First-principles data

1. layered hexagonal (held flat) GaN with B on 4.17% of the cation sites, clamped to the wurtzite phase's (0001) plane at 0% biaxial strain, one quasi-random Ga46B2N48 cell: PBEsol (remark: not checked against measurements) energy relative to the wurtzite film 517.1 meV per formula unit
2. AlN, layered hexagonal, buckling suppressed by constraint, cation-site dopants Mg (16.7%) and Ta (8.33%), epitaxially strained to the (0001) plane of the wurtzite phase at +2% biaxial strain, single Al36Mg8Ta4N48 SQS: r²SCAN+rVV10 (remark: not checked against measurements) energy relative to the wurtzite film 181.0 meV per formula unit
3. layered hexagonal GaN alloyed with In (33.3% of the cation sublattice), flat layers imposed, epitaxially strained to the (0001) plane of the wurtzite phase at -3% biaxial strain, single Ga32In16N48 SQS: PBEsol (remark: not checked against measurements) energy relative to the wurtzite film 588.4 meV per formula unit
4. layered hexagonal AlN alloyed with Y (16.7% of the cation sublattice), flat layers imposed, epitaxially strained to the (0001) plane of the wurtzite phase at +1% biaxial strain, single Al40Y8N48 SQS: r²SCAN+rVV10 (remark: not checked against measurements) energy relative to the wurtzite film 336.2 meV per formula unit